Calculated properties

According to r2SCAN, AgSnBi (space group F$\bar{4}$3m) has a mean atomic volume of 27.4 Å³/atom.
At the SevenNet-l3i5 (machine-learned potential) level, ordered Cd$_{0.5}$Zn$_{0.5}$Se (space group R3m) shows a mean atomic volume of 26.7 Å³/atom.
At the r2SCAN level, Ba$_{2}$TaSnO$_{6}$ (space group P4/mmm) (pressure: 12 GPa) shows a mean atomic volume of 13.3 Å³/atom.
According to r2SCAN, ordered Ga$_{0.75}$Al$_{0.25}$P (space group P$\bar{4}$m2) has a mean atomic volume of 20.3 Å³/atom.
At the r2SCAN level, BaPdGe$_{3}$ (space group I4mm) (uniaxial [110] strain of -3%) shows a mean atomic volume of 21.6 Å³/atom.
At the PBEsol level, In6Al2O (space group Fm-3m) shows a mean atomic volume of 22.2 Å³/atom.
At the SCAN level, Ba$_{2}$MgH$_{6}$ (space group P$\bar{3}$m1) shows a mean atomic volume of 14.0 Å³/atom.
At the optPBE-vdW level, AlGeTe$_{3}$ (space group P$\bar{3}$1m) shows a mean atomic volume of 31.4 Å³/atom.